LiNbO2 (R3m, No. 160) was studied in r2SCAN, where its enthalpy of formation equals -2.58 eV/atom.
Within HSE06, In2CrTeO8(010) (Cmmm, No. 65) (film thickness 10.3 Å) (remark: doubtful: this k-mesh is coarse for a metal) is found to have an ionization potential (IP) of 7.99 eV.
Within HSE12, ordered In0.25Ga0.25Al0.5P(100) (I-42m, No. 121) (film thickness 11.1 Å) is found to have an electron affinity (EA) of 3.84 eV.
FePd6Zn5(100) (C2/m, No. 12) (film thickness 13.0 Å) was studied in HISS, where its magnetization M equals 0.33 μ_B/atom.
A neutral S interstitial in VSnS3Te (P3m1) (24-atom cell) was studied in MGGAC, where its electronic density of states near the Fermi level (within about 0.4 eV) equals 0.201 states/eV per atom, its spin polarization near the Fermi level equals 29.48 %, its total spin magnetic moment of the cell equals 7.812 μ_B and its largest on-site spin moment equals 2.105 μ_B.
Within LDA, neutral interstitial hydrogen (H_i) in LiOsCl6 (C2/m, No. 12) (supercell of 32 atoms) (remark: doubtful) is found to have a total spin magnetic moment of the cell of 0.075 μ_B and a largest on-site spin moment of 1.451 μ_B.
Sc6IrO12 (R-3) was studied in PBEsol (remark: doubtful: two programs disagree under PBEsol), where its largest on-site spin moment equals 1.268 μ_B.
Within r2SCAN, the (10-10) surface of Ti3Pd3Ge2Si (P-62m) (22.6 Å film) is found to have a calculated bandgap of 0.00 eV.